| Formula | Case | Functional | Remark | Energy of dissociation at 0 K [eV] |
|---|---|---|---|---|
| gas-phase reaction PtBr2(CO)2⁻ → PtBr(CO)2 + Br⁻ | - | ωB97M-V//ωB97X-D3(BJ) | not checked against measurements | 1.55 |
| the gas-phase dissociation ZnCl(OEt)⁺ → Zn(OEt) + Cl⁺ | - | ωB97M-V//ωB97X-D3(BJ) | not checked against measurements | 8.01 |
| gas-phase reaction Si(O)HBr⁻ → Si(O)H + Br⁻ | - | ωB97M-V//ωB97X-D3(BJ) | not checked against measurements | 1.80 |
| the gas-phase dissociation WO2(NH2)2⁺ → WO(NH2)2 + O⁺ | - | ωB97M-V//ωB97X-D3(BJ) | not checked against measurements | 10.90 |
| gas-phase dissociation ZrCl(OMe)3⁻ → ZrCl(OMe)2 + OCH3⁻ | - | ωB97M-V//ωB97X-D3(BJ) | not checked against measurements; the ion is at best metastable; a dipole-bound anion wouldn't show in this basis | 3.36 |
| gas-phase dissociation 2-C4F6⁻ → CF3CC + CF3⁻ | parent molecule: hexafluoro-2-butyne | ωB97M-V//ωB97X-D3(BJ) | not checked against measurements | 4.58 |
| loss of NO⁺ from gaseous Fe(CO)2(NO)2⁺ to leave neutral Fe(CO)2(NO) | - | ωB97M-V//ωB97X-D3(BJ) | not checked against measurements; spin-contaminated | 3.33 |
| dissociation of gas-phase SiOCl2⁺ into SiCl2⁺ and O | - | ωB97M-V//ωB97X-D3(BJ) | not checked against measurements | 4.37 |
| gas-phase dissociation Cu(O2CH)2⁺ → Cu(O2CH) + O2CH⁺ (rearranged) | - | ωB97M-V//ωB97X-D3(BJ) | not checked against measurements | 0.88 |
| the gas-phase dissociation SnH2Ph⁺ → SnH2⁺ (as loosely held pieces) + Ph | - | ωB97M-V//ωB97X-D3(BJ) | not checked against measurements | 3.14 |
| the gas-phase dissociation Ta(NMe2)2⁺ → Ta(NMe2) + NMe2⁺ | - | ωB97M-V//ωB97X-D3(BJ) | not checked against measurements; a ground state's spin is unsure; spin-contaminated; the ion is taken intact, though it has a lower isomer | 6.92 |
| gas-phase dissociation SiH2(NMe3)⁺ → SiH(NMe3) + H⁺ | - | ωB97M-V//ωB97X-D3(BJ) | not checked against measurements | 10.18 |
| the gas-phase dissociation Ti(NH2)3(NMe2)⁻ → Ti(NH2)3 + NMe2⁻ | - | ωB97M-V//ωB97X-D3(BJ) | not checked against measurements | 2.94 |
| the gas-phase dissociation SnOCl2⁺ → SnCl2 + O⁺ | - | ωB97M-V//ωB97X-D3(BJ) | not checked against measurements | 6.18 |
| the gas-phase dissociation SnCl4(PMe3)⁻ → SnCl3(PMe3) + Cl⁻ | - | ωB97M-V//ωB97X-D3(BJ) | not checked against measurements | 1.75 |
| the gas-phase dissociation OSiMe3⁻ → SiMe3⁻ + O | parent molecule: trimethylsiloxyl radical | ωB97M-V//ωB97X-D3(BJ) | not checked against measurements | 7.03 |
| the gas-phase dissociation V(NMe2)3⁻ → V(NMe2)2⁻ + NMe2 | - | ωB97M-V//ωB97X-D3(BJ) | not checked against measurements; a ground state's spin is unsure | 3.37 |
| the gas-phase dissociation Zn(OSiH3)⁺ → Zn + SiH3O⁺ (rearranged) | - | ωB97M-V//ωB97X-D3(BJ) | not checked against measurements; the ion is at best metastable | -0.60 |
| gas-phase dissociation Ge(SiMe3)Cl3⁺ → Ge(SiMe3)Cl2⁺ + Cl | - | ωB97M-V//ωB97X-D3(BJ) | not checked against measurements | 1.70 |
| gas-phase dissociation Se(NMe2)2⁻ → Se(NMe2)⁻ + NMe2 | - | ωB97M-V//ωB97X-D3(BJ) | not checked against measurements; the ion is at best metastable | 0.30 |
| gas-phase dissociation Ti(MeCp)Cl3⁺ → Ti(MeCp)Cl2⁺ + Cl | - | ωB97M-V//ωB97X-D3(BJ) | not checked against measurements | 2.19 |
| loss of a neutral Br atom from gaseous RuBr⁻ to give Ru⁻ | - | ωB97M-V//ωB97X-D3(BJ) | not checked against measurements; includes a large, rough spin-orbit shift; an atom's spin-orbit lowering may be too small | 3.72 |
| the gas-phase dissociation BH2(OH2)⁺ → BH2 + H2O⁺ | - | ωB97M-V//ωB97X-D3(BJ) | not checked against measurements | 7.53 |
| gas-phase dissociation MgCp(SMe)⁺ → MgCp + SMe⁺ | - | ωB97M-V//ωB97X-D3(BJ) | not checked against measurements | 4.46 |